| crystal | symmetry | theory | electronic permittivity by r2SCAN |
|---|---|---|---|
| LiZnAs (lithium zinc arsenide) | #129 | r²SCAN | 10.20 |
| BiRhTh | #216 | r²SCAN | 20.20 |